Task: estimate the DFT-PBEsol result for Pca2₁ Hf<sub>0.5</sub>Zr<sub>0.5</sub>O<sub>2</sub> with 3.12% Mg on cation sites, compensated by vacancies on 1.56% of O sites (no applied stress, one quasirandom Zr<sub>16</sub>Hf<sub>15</sub>MgO<sub>63</sub> supercell, single-domain homogeneous reversal, Pbcm-mediated, O crossing from one side of the cation planes to the other) (remark: not checked against measurements).
Answer: switching barrier 146.1 meV per formula unit, energy of the reversed state relative to the start, with the dopants left in place 0.6 meV per formula unit and spontaneous polarization (half the charge switched along c) 66.0 μC/cm²

Task: estimate the DFT-PBEsol result for Y–Sc co-doped polar o-phase HfO<sub>2</sub> (Pca2_1) with Y on 3.12% and Sc on 3.12% of cation sites, compensated by vacancies on 1.56% of O sites (no applied stress, one quasirandom Hf<sub>30</sub>YScO<sub>63</sub> supercell, single-domain homogeneous reversal, Pbcm-mediated, O crossing from one side of the cation planes to the other) (remark: not checked against measurements).
Answer: switching barrier 165.8 meV per formula unit, energy of the reversed state relative to the start, with the dopants left in place 2.8 meV per formula unit and spontaneous polarization (half the charge switched along c) 67.1 μC/cm²

Task: estimate the DFT (LDA) result for Ca/Ge co-substituted wurtzite AlN with cation-site fractions of 12.5% Ca and 12.5% Ge (zero pressure, single Al<sub>36</sub>Ca<sub>6</sub>Ge<sub>6</sub>N<sub>48</sub> SQS realization, uniform (no nucleation or domain walls) switching through the layered hexagonal structure) (remark: not checked against measurements).
Answer: switching barrier 224.9 meV per formula unit, energy of the reversed state relative to the start, with the dopants left in place -7.6 meV per formula unit and spontaneous polarization (half the charge switched along c) 129.4 μC/cm²

Q: What does DFT (LDA) give for hexagonal wurtzite ZnO ((0001) film, +3% biaxial strain, homogeneous polarization switching via the h-BN-like structure) (remark: not checked against measurements)?
A: The switching barrier is 123.9 meV per formula unit.

Task: estimate the HSE06 on r2SCAN+rVV10 geometries result for Mo-substituted orthorhombic Pca2_1 HfO<sub>2</sub> (Mo on 6.25% of cation sites) compensated by vacancies on 3.12% of cation sites (zero pressure, single Hf<sub>29</sub>Mo<sub>2</sub>O<sub>64</sub> SQS realization, uniform (no nucleation or domain walls) switching through the tetragonal phase) (remark: not checked against measurements; the tetragonal structure is distorted).
Answer: switching barrier 48.3 meV per formula unit

Task: estimate the DFT (r2SCAN) result for wurtzite AlN with 33.3% Gd on the cation sublattice (Al<sub>32</sub>Gd<sub>16</sub>N<sub>48</sub> SQS (one configuration), (0001) film strained biaxially by +3%, homogeneous +P to -P or reverse switching through the layered hexagonal structure) (remark: not checked against measurements).
Answer: switching barrier 236.7 meV per formula unit and energy of the reversed state relative to the start, with the dopants left in place 1.2 meV per formula unit

Task: estimate the DFT (r2SCAN) result for wurtzite Al0.75Sc0.25N with Y on 8.33% of the cation sites ((0001) film at -3% biaxial strain, one quasi-random Al32Sc12Y4N48 cell, lowest unconstrained path found for polarization reversal in 48 formula units) (remark: not checked against measurements).
Answer: switching barrier 65.9 meV per formula unit

Q: What does DFT-PBEsol give for polar orthorhombic (Pca21) ZrO2 with N on 3.12% of the anion sites and compensating vacancies on 1.56% of the O sites (stress-free, Zr32O61N2 cell, uniform polarization reversal through the tetragonal structure) (remark: not checked against measurements)?
A: The switching barrier is 32.0 meV per formula unit, the energy of the reversed state relative to the start, with the dopants left in place is 11.1 meV per formula unit and the spontaneous polarization (half the charge switched along c) is 49.9 μC/cm².

Q: What does r2SCAN+rVV10 give for wurtzite AlN with Sr on 4.17% of the cation sites and Sn on 4.17% of the cation sites (stress-free, one quasi-random Al44Sr2Sn2N48 cell, uniform polarization reversal through the layered hexagonal structure) (remark: not checked against measurements)?
A: The switching barrier is 270.1 meV per formula unit, the energy of the reversed state relative to the start, with the dopants left in place is 7.9 meV per formula unit and the spontaneous polarization (half the charge switched along c) is 130.3 μC/cm².

Task: estimate the r2SCAN+rVV10 result for Pca2₁ Hf<sub>0.5</sub>Zr<sub>0.5</sub>O<sub>2</sub> with 3.12% Mg on cation sites, compensated by vacancies on 1.56% of O sites ((111) film, -2% biaxial strain, Zr<sub>16</sub>Hf<sub>15</sub>MgO<sub>63</sub> SQS cell, homogeneous polarization switching via Pbcm with O crossing the cation planes) (remark: not checked against measurements).
Answer: switching barrier 131.0 meV per formula unit, energy of the reversed state relative to the start, with the dopants left in place 1.5 meV per formula unit, spontaneous polarization (half the charge switched along c) 65.0 μC/cm² and spontaneous polarization (normal to the film) 38.8 μC/cm²

Q: What does DFT (r2SCAN) give for wurtzite GaN with 16.7% Sc on the cation sublattice ((0001) film, equibiaxial strain +2%, one SQS realization (Ga<sub>40</sub>Sc<sub>8</sub>N<sub>48</sub>), lowest unconstrained path found for polarization switching in 48 f.u.) (remark: not checked against measurements)?
A: The switching barrier is 87.8 meV per formula unit.

Q: What does DFT (LDA) give for polar orthorhombic HfO<sub>2</sub> (space group Pca2_1) with 6.25% of the cations replaced by Lu and 6.25% by Nb (zero pressure, single Hf<sub>28</sub>Lu<sub>2</sub>Nb<sub>2</sub>O<sub>64</sub> SQS realization, uniform (no nucleation or domain walls) switching through the tetragonal phase) (remark: not checked against measurements)?
A: The switching barrier is 66.7 meV per formula unit, the energy of the reversed state relative to the start, with the dopants left in place is -2.2 meV per formula unit and the spontaneous polarization (half the charge switched along c) is 57.1 μC/cm².